{"compound": "Be₂SnSiAs₄", "space_group": "#82", "method": "TASK", "calculated smallest valence-to-conduction band gap at the same k-point [eV]": 1.874}
{"compound": "MgGaAlSeS₂Te", "space_group": "#1", "system": "(001)-plane biaxial strain: -1.6%", "method": "r2SCAN+SOC", "calculated smallest valence-to-conduction band gap at the same k-point [eV]": 2.539}
{"compound": "Sc₂O₂Se", "space_group": "#164", "method": "HSE06", "calculated smallest valence-to-conduction band gap at the same k-point [eV]": 2.937}
{"compound": "AgSeO3", "space_group": "P21/m", "system": "+3% biaxial strain in the (001) plane", "method": "TM", "calculated smallest valence-to-conduction band gap at the same k-point [eV]": 1.073}
{"compound": "Sb₄Te₄SeS", "space_group": "#10", "method": "r2SCAN+D3(BJ)", "calculated smallest valence-to-conduction band gap at the same k-point [eV]": 0.244}
{"compound": "Mg₄CdS₅", "space_group": "#119", "method": "LDA", "calculated smallest valence-to-conduction band gap at the same k-point [eV]": 2.594}
{"compound": "zinc molybdenum oxide", "space_group": "#88", "method": "DD-RSH-CAM", "calculated smallest valence-to-conduction band gap at the same k-point [eV]": 4.297, "lab value": "ZnMoO4 (wolframite, P2/c): band gap = 3.22 eV"}
{"compound": "CsBa₂TlI₆", "space_group": "#146", "method": "HSE06", "calculated smallest valence-to-conduction band gap at the same k-point [eV]": 4.852}
{"compound": "In₄Al₂PSb₅", "space_group": "#156", "system": "(0001)-plane biaxial strain: +1.5%", "method": "r2SCANh", "calculated smallest valence-to-conduction band gap at the same k-point [eV]": 0.182}
{"compound": "Ir4As4TeSe3", "space_group": "R3", "method": "HSE06", "calculated smallest valence-to-conduction band gap at the same k-point [eV]": 2.325}
{"compound": "K₄TeSe", "space_group": "#123", "method": "vdW-DF-cx", "calculated smallest valence-to-conduction band gap at the same k-point [eV]": 2.190}
{"compound": "CsRbCaClI₃", "space_group": "#44", "method": "r2SCAN", "calculated smallest valence-to-conduction band gap at the same k-point [eV]": 4.638}
{"compound": "Sr₄ZrPb₃O₁₂", "space_group": "#2", "system": "(010)-plane biaxial strain: +0.8%", "method": "HISS", "calculated smallest valence-to-conduction band gap at the same k-point [eV]": 2.682}
{"compound": "NaFeO₃", "space_group": "#148", "method": "HSE06", "calculated smallest valence-to-conduction band gap at the same k-point [eV]": 2.856, "maximum local spin moment [μB]": 2.720}
{"compound": "SrAgSCl", "space_group": "#129", "method": "LDA", "calculated smallest valence-to-conduction band gap at the same k-point [eV]": 1.042}
{"compound": "Ga₅P₃As₂", "space_group": "#44", "method": "PBEsol", "calculated smallest valence-to-conduction band gap at the same k-point [eV]": 1.201, "lab value": "GaP0.6As0.4 (alloy, F-43m): smallest direct gap = 2.16 eV (polycrystal, 1e+17 carriers per cm³, 300 K, electroreflectance)"}